Simulation summary

## Ti4W4Co4NiPt3 (Immm)
DFT (r2SCAN) results
mean distance from Ni to its 12 nearest neighbours: 2.655 Å

## orthorhombic Co10Ni5Pt (Immm, no. 71)
DFT (r2SCAN) results
mean distance from Ni to its 12 nearest neighbours: 2.494 Å

## monoclinic Fe2Co5NiPd4 (Cm, no. 8)
DFT (PBEsol) results
mean distance from Ni to its 12 nearest neighbours: 2.556 Å
mean distance from Pd to its 12 nearest neighbours: 2.596 Å

## monoclinic Ir2NiRu5Cu4 (Cm, no. 8)
DFT (PBEsol) results
mean distance from Ni to its 12 nearest neighbours: 2.613 Å
mean distance from Ru to its 12 nearest neighbours: 2.624 Å

## Mo2Rh4CoNi (Ima2)
DFT (r2SCAN) results
mean distance from Ni to its 12 nearest neighbours: 2.656 Å

## orthorhombic Ru6Co6CuNi3 (Fmm2, no. 42)
DFT (PBEsol) results
mean distance from Ni to its 12 nearest neighbours: 2.536 Å

## Co2Ni5Pd (Pm)
DFT (PBEsol) results
mean distance from Ni to its 12 nearest neighbours: 2.492 Å
mean distance from Pd to its 12 nearest neighbours: 2.526 Å